Computed values

formula  symmetry  theory  result
rhombohedral sulphur  R-3, rhombohedral  r2SCAN+rVV10  Fröhlich coupling α of the electrons 0.10; binding of the electrons' large polaron 3.2 meV; mass of the electrons' large polaron 0.946 mₑ; Fröhlich coupling α of the holes 0.17; binding of the holes' large polaron 5.52 meV; mass of the holes' large polaron 2.321 mₑ
orthorhombic Cs2TeOF4  Cmcm, orthorhombic  r2SCAN+rVV10  Fröhlich coupling α of the electrons 10.58; mean energy of the longitudinal polar phonons 30 meV; static permittivity behind the polarons 7.3
tetragonal NbO(AsO4)  P4/n, tetragonal  DFT (r2SCAN)  Fröhlich coupling α of the electrons 2.11; binding of the electrons' large polaron 176.7 meV; mass of the electrons' large polaron 1.363 mₑ; Fröhlich coupling α of the holes 4.41; binding of the holes' large polaron 380.8 meV; electronic permittivity behind the polarons 4.07
tetragonal CsLiZnSe2  I-4m2, tetragonal  DFT (r2SCAN)  Fröhlich coupling α of the electrons 1.367; binding of the electrons' large polaron 28.6 meV; mass of the electrons' large polaron 0.294 mₑ; Fröhlich coupling α of the holes 2.97; binding of the holes' large polaron 62.6 meV; mass of the holes' large polaron 1.996 mₑ
orthorhombic silver thioarsenate  Pmn2_1, orthorhombic  r2SCAN+rVV10  Fröhlich coupling α of the electrons 0.41; binding of the electrons' large polaron 9.4 meV; mass of the electrons' large polaron 0.225 mₑ; binding of the holes' large polaron 27.1 meV; mean energy of the longitudinal polar phonons 23 meV; static permittivity behind the polarons 10.2